1. Hg5ZnCd2S6Se2 (space group P1, triclinic): Stillinger-Weber (force field) Voigt–Reuss–Hill shear modulus 27.01 GPa, VRH-averaged elastic modulus E 71.08 GPa, highest zone-center phonon frequency of the computed cell 400.4 1/cm, enthalpy of mixing ΔH_mix from the Cm end members CdZn3S3Se and CdHg3S3Se 6.935 meV atom⁻¹, Voigt-Reuss-Hill Poisson ratio ν_VRH 0.316, longitudinal sound speed in the polycrystalline material 3.837 km/s
2. cadmium lead tantalum oxide CdPbTa2O7 (space group Imma, orthorhombic): MACE-MPA-0+D3(BJ) (machine-learned potential) Voigt–Reuss–Hill shear modulus 84.59 GPa, VRH-averaged elastic modulus E 217.4 GPa, highest zone-center phonon frequency of the computed cell 878.9 1/cm, enthalpy of mixing ΔH_mix from the Fd-3m end members Pb2Ta2O7 and Cd2Ta2O7 -20.73 meV atom⁻¹, Voigt-Reuss-Hill Poisson ratio ν_VRH 0.285, longitudinal sound speed in the polycrystalline material 5.649 km/s
3. CdInSbSe (space group R3m): PET-OMat-S (machine-learned potential) Voigt–Reuss–Hill shear modulus 16.70 GPa, VRH-averaged elastic modulus E 43.61 GPa, single-crystal elastic constant C11 64.11 GPa, single-crystal elastic constant C12 25.79 GPa, single-crystal elastic constant C13 21.70 GPa, single-crystal elastic constant C33 69.92 GPa
4. strontium tungsten oxide SrWO4 (space group P2/c, monoclinic): r²SCAN (remark: doubtful: the cell may not be fully relaxed) Voigt–Reuss–Hill shear modulus 31.37 GPa, VRH-averaged elastic modulus E 84.27 GPa
5. intermetallic ZrTiFe2 (space group P4/mmm, tetragonal): PET-OMat-S (machine-learned potential) Voigt–Reuss–Hill shear modulus 72.96 GPa, VRH-averaged elastic modulus E 190.1 GPa, single-crystal elastic constant C11 297.5 GPa, single-crystal elastic constant C12 80.74 GPa, single-crystal elastic constant C13 96.88 GPa, single-crystal elastic constant C33 301.8 GPa
6. tantalum cobalt germanide TaCo6Ge6 (space group P6/mmm, hexagonal): PET-OMat-S (machine-learned potential) Voigt–Reuss–Hill shear modulus 93.85 GPa, VRH-averaged elastic modulus E 239.1 GPa, single-crystal elastic constant C11 286.4 GPa, single-crystal elastic constant C12 99.58 GPa, single-crystal elastic constant C13 104.9 GPa, single-crystal elastic constant C33 415.8 GPa
7. Hg3STe2 (space group Imm2, orthorhombic): PET-MAD-S 1.6 (machine-learned potential) Voigt–Reuss–Hill shear modulus 12.92 GPa, VRH-averaged elastic modulus E 35.22 GPa, Voigt-Reuss-Hill Poisson ratio ν_VRH 0.363, longitudinal sound speed in the polycrystalline material 2.802 km/s, transverse wave speed cT in a polycrystalline solid 1.299 km/s, Debye temperature (elastic) 137.0 K
8. intermetallic Ba2SrIn (space group I-4, tetragonal): PET-OMat-S (machine-learned potential) Voigt–Reuss–Hill shear modulus 4.47 GPa, VRH-averaged elastic modulus E 12.07 GPa, single-crystal elastic constant C11 16.27 GPa, single-crystal elastic constant C12 12.35 GPa, single-crystal elastic constant C13 11.18 GPa, single-crystal elastic constant C33 20.15 GPa
9. intermetallic Nb2TaMo6 (space group C2/m, monoclinic): PET-OMat-S (machine-learned potential) Voigt–Reuss–Hill shear modulus 82.90 GPa, VRH-averaged elastic modulus E 221.8 GPa, highest zone-center phonon frequency of the computed cell 251.2 1/cm, Voigt-Reuss-Hill Poisson ratio ν_VRH 0.338, longitudinal sound speed in the polycrystalline material 5.667 km/s, transverse wave speed cT in a polycrystalline solid 2.807 km/s
10. Ag5Au3 (space group Pmm2): EAM (force field) Voigt–Reuss–Hill shear modulus 31.71 GPa, VRH-averaged elastic modulus E 87.11 GPa, highest zone-center phonon frequency of the computed cell 169.3 1/cm, Voigt-Reuss-Hill Poisson ratio ν_VRH 0.374, longitudinal sound speed in the polycrystalline material 3.367 km/s, transverse wave speed cT in a polycrystalline solid 1.512 km/s
11. RhPdGa (space group I4mm): PET-OMAD-S (machine-learned potential) Voigt–Reuss–Hill shear modulus 64.35 GPa, VRH-averaged elastic modulus E 173.4 GPa, single-crystal elastic constant C11 258.1 GPa, single-crystal elastic constant C12 142.4 GPa, single-crystal elastic constant C13 167.4 GPa, single-crystal elastic constant C33 230.9 GPa
12. cadmium tin bismuth antimonide Cd2Sn2Bi3Sb (space group C2, monoclinic): PET-MAD-S 1.6 (machine-learned potential) Voigt–Reuss–Hill shear modulus 15.56 GPa, VRH-averaged elastic modulus E 41.06 GPa, highest zone-center phonon frequency of the computed cell 169.0 1/cm, enthalpy of mixing ΔH_mix from the I-42d end members CdSnBi2 and CdSnSb2 1.873 meV atom⁻¹, Voigt-Reuss-Hill Poisson ratio ν_VRH 0.320, longitudinal sound speed in the polycrystalline material 2.952 km/s